Simulation summary

1. amorphous In-Ga-Zn oxide (In:Ga:Zn = 10:1:1), In atom (bonded to 5 O; to 6 O without the defect; 2.58 Å from the defect) at interstitial H (charge +1; as a hydroxyl; nearest metals Ga at 2.4 Å, In at 2.6 Å, In at 2.8 Å, In at 2.9 Å and Zn at 3.2 Å): DFT (r2SCAN) (remark: such values missed their lab check, which had only other elements; a learned potential made the glass; includes a lasting rearrangement of the glass) ¹¹⁵In nuclear quadrupole coupling constant (C_Q) 300 MHz, asymmetry parameter of the nuclear quadrupole interaction 0.03
2. AlMo3 [Pm-3n, No. 223], K-for-Al substitution (KAl), rich limits set by the pure elements or spontaneous vacancies, ignoring other compounds: DFT (r2SCAN) (remark: not checked against measurements) heat of solution of bulk potassium at the Mo-rich limit 7.66 eV, heat of solution of bulk potassium at the Al-rich limit 8.68 eV
3. diamond-cubic Ge, substitutional Cr atom (CrGe), at the measured lattice, charge 0, spin 1, about Td symmetry, nucleus: Cr with 4 Ge at 2.47 to 2.48 Å, part of the defect and with the most spin: hybrid DFT (HSE06) (remark: transition-metal guests' couplings missed their lab check; may be spin-contaminated; the orbital term is left out, and may be large) ⁵³Cr isotropic HFCC a_iso 12.6 MHz, chromium-53 anisotropic hyperfine coupling T (A∥ = a_iso + 2T) 0.00 MHz
4. the reaction Cu(hfac)2(g) + 7 N2O(g) → Cu(s) + 5/2 CF4(g) + 7/2 CO2(g) + 4 CO(g) + 7 N2(g) + 2 HF(g), hfac: hexafluoroacetylacetonate: ωB97M(2) with measured sublimation enthalpies (remark: the same calculation in ωB97M-V missed its lab check) ΔH_298K for the reaction -22.19 eV